Compound; Space group; Case; Theory; Remark; Result
SnH2F2; P2_1; two-dimensional structure, 2 layers; LDA; -; hole conductivity effective mass (directional harmonic mean) 2.679 m_0
Cd8SeSTe6; Pm; -; r2SCAN; -; "hole conductivity effective mass (directional harmonic mean) 0.218 m_0; mixing enthalpy with respect to R3m Cd4STe3 and R3m Cd4SeTe3 -0.382 meV per atom"
BaPb3Se3S; I4/mmm; -; r2SCAN; -; hole conductivity effective mass (directional harmonic mean) 0.187 m_0
UO2F2; R-3m; two-dimensional structure, 1 layer; rVV10+SOC; -; hole conductivity effective mass (directional harmonic mean) 3.777 m_0
AlGa3S4I4; Cm; -; BEEF-vdW; -; "hole conductivity effective mass (directional harmonic mean) 0.889 m_0; mixing enthalpy with respect to Pmn21 GaSI and Pmn21 AlSI 0.837 meV per atom"
CdHgZn2S4; I-4; -; PBEsol; -; "hole conductivity effective mass (directional harmonic mean) 0.300 m_0; GH 24.40 GPa; E_Hill 65.53 GPa; highest Γ-point phonon frequency of the simulation cell 319.1 1/cm; mixing enthalpy with respect to I-42d HgZnS2 and I-42d CdZnS2 -0.119 meV per atom; isotropic Poisson ratio (VRH) 0.343"
Cu3VS2Se2; Cmm2; -; r2SCAN; -; hole conductivity effective mass (directional harmonic mean) 0.635 m_0
Li2GeS3; Imm2; -; r2SCAN; -; hole conductivity effective mass (directional harmonic mean) 1.075 m_0
Hf3Zr2Se10; C2/m; -; rev-vdW-DF2; -; hole conductivity effective mass (directional harmonic mean) 0.248 m_0
HfTi2SiO8; Imm2; -; TM; -; hole conductivity effective mass (directional harmonic mean) 1.889 m_0
InCrO3; R-3; -; PBEsol; -; "hole conductivity effective mass (directional harmonic mean) 2.528 m_0; GH 77.09 GPa; E_Hill 204.1 GPa; C11 316.8 GPa; C12 162.0 GPa; C13 135.4 GPa"
Na3Ba3AsSb2; P-62m; -; PBEsol; -; hole conductivity effective mass (directional harmonic mean) 0.236 m_0
MgZnSiO4; Cm; -; PBEsol; doubtful; hole conductivity effective mass (directional harmonic mean) 3.045 m_0
MgMn2O8; P-3m1; -; r2SCAN+D3(BJ); doubtful; hole conductivity effective mass (directional harmonic mean) 2.564 m_0
Cs2PdTe2; Immm; -; r2SCAN; -; hole conductivity effective mass (directional harmonic mean) 0.792 m_0
NaLiAu2Br4; P2/m; -; r2SCAN; -; "hole conductivity effective mass (directional harmonic mean) 1.406 m_0; mixing enthalpy with respect to R-3m LiAuBr2 and R-3m NaAuBr2 6.697 meV per atom"
Pb4CdTeSSe3; Pm; -; GAM; -; hole conductivity effective mass (directional harmonic mean) 0.282 m_0
K2TlVSe4; I-42m; -; BEEF-vdW; -; hole conductivity effective mass (directional harmonic mean) 1.002 m_0
BiSeBr; P3m1; sheet, 2 layers; r2SCAN+D3(BJ); -; hole conductivity effective mass (directional harmonic mean) 1.254 m_0
Ca5Mg3C16; Fmmm; -; vdW-DF; -; hole conductivity effective mass (directional harmonic mean) 1.742 m_0
CsNa2H2F; Immm; -; r2SCAN+rVV10; -; hole conductivity effective mass (directional harmonic mean) 1.044 m_0
Ga2SeTe2; Cc; -; PBEsol; -; "hole conductivity effective mass (directional harmonic mean) 0.329 m_0; GH 18.04 GPa; E_Hill 44.25 GPa; isotropic Poisson ratio (VRH) 0.226; longitudinal wave speed cL in a polycrystal 3.064 km/s"
Cu3AgMo2Te8; F222; -; r2SCAN+rVV10; doubtful: the gap is so narrow that the bands may be inverted; hole conductivity effective mass (directional harmonic mean) 0.514 m_0
K6AsBi; P-6m2; -; r2SCAN; doubtful; hole conductivity effective mass (directional harmonic mean) 1.273 m_0